1. Mn$_{2}$Ga$_{9}$ [No. 14]: r2SCAN meta-GGA Mn-3d N(E$_{F}$) per eV per Mn atom 0.55, Ga-4s N(E$_{F}$) per eV per Ga atom 0.048, Ga-4p N(E$_{F}$) per eV per Ga atom 0.20
2. ZrMn$_{11}$B [No. 1]: r2SCAN meta-GGA Zr-4d N(E$_{F}$) per eV per Zr atom 0.63, Mn-3d N(E$_{F}$) per eV per Mn atom 0.35, B-2p N(E$_{F}$) per eV per B atom 0.17
3. MgNiRh [No. 74]: r2SCAN meta-GGA Ni-3d N(E$_{F}$) per eV per Ni atom 0.86, Rh-4d N(E$_{F}$) per eV per Rh atom 0.81
4. Ta10Nb3 [P-1]: r2SCAN meta-GGA Ta-5d N(E$_{F}$) per eV per Ta atom 1.07, Nb-4d N(E$_{F}$) per eV per Nb atom 1.05
5. Zr3Ga7 [C2/m]: r2SCAN meta-GGA Zr-4d N(E$_{F}$) per eV per Zr atom 0.72, Ga-4s N(E$_{F}$) per eV per Ga atom 0.053, Ga-4p N(E$_{F}$) per eV per Ga atom 0.17
6. Sr$_{3}$Pt$_{7}$Cu$_{2}$ [No. 166]: r2SCAN meta-GGA Sr-4d N(E$_{F}$) per eV per Sr atom 0.16, Pt-5d N(E$_{F}$) per eV per Pt atom 0.54, Cu-3d N(E$_{F}$) per eV per Cu atom 0.19
7. tetragonal tantalum [No. 136]: r2SCAN meta-GGA Ta-5d N(E$_{F}$) per eV per Ta atom 0.60
8. SrNi$_{2}$Si [No. 59]: r2SCAN meta-GGA Sr-4d N(E$_{F}$) per eV per Sr atom 0.22, Ni-3d N(E$_{F}$) per eV per Ni atom 0.32, Si-3p N(E$_{F}$) per eV per Si atom 0.25
9. LaPdTl [No. 189]: r2SCAN meta-GGA La-5d N(E$_{F}$) per eV per La atom 0.86, La-4f N(E$_{F}$) per eV per La atom 0.12, Pd-4d N(E$_{F}$) per eV per Pd atom 0.17, Tl-6s N(E$_{F}$) per eV per Tl atom 0.036, Tl-6p N(E$_{F}$) per eV per Tl atom 0.80
10. Ba4Bi3InO12 [Im-3m]: r2SCAN meta-GGA Ba-5d N(E$_{F}$) per eV per Ba atom 0.001, Bi-6s N(E$_{F}$) per eV per Bi atom 0.15, Bi-6p N(E$_{F}$) per eV per Bi atom 0.032, In-5s N(E$_{F}$) per eV per In atom 0.023, In-5p N(E$_{F}$) per eV per In atom 0.027, O-2p N(E$_{F}$) per eV per O atom 0.081
11. ScPd2Si2 [I4/mmm]: r2SCAN meta-GGA Sc-3d N(E$_{F}$) per eV per Sc atom 0.80, Pd-4d N(E$_{F}$) per eV per Pd atom 0.39, Si-3p N(E$_{F}$) per eV per Si atom 0.34
12. Sr$_{3}$PtAu [No. 14]: r2SCAN meta-GGA Sr-4d N(E$_{F}$) per eV per Sr atom 0.51, Pt-5d N(E$_{F}$) per eV per Pt atom 0.10, Au-5d N(E$_{F}$) per eV per Au atom 0.030